DFT results

crystal; case; theory; remark; reaction energy without zero-point or thermal corrections [eV]; reaction Gibbs energy at 200 °C with all gaseous species at partial pressures of 1 bar [eV]; reaction Gibbs energy at 300 °C with all gaseous species at partial pressures of 1 bar [eV]; reaction Gibbs energy at 400 °C with all gaseous species at partial pressures of 1 bar [eV]
reaction Ni(iPr-dad)2(g) + SiCl4(g) + 2 H2(g) → NiSi(s) + 2 CH3C(CH2)NH2(g) + 2 CH2CNH(g) + 3 C2H4(g) + 4 HCl(g); iPr-dad: 1,4-diisopropyl-1,4-diazabutadiene; r²SCAN+rVV10//rev-vdW-DF2; this method missed its lab check, putting depositions too far uphill; 8.98; 2.43; 1.19; -0.05
reaction Ir(MeCp)(chd)(g) + 24 H2O(g) → Ir(s) + 12 CO2(g) + 63/2 H2(g); chd: 1,3-cyclohexadiene; optB88-vdW//rev-vdW-DF2; this method missed its lab check, putting depositions too far uphill; 8.88; -6.09; -8.05; -10.10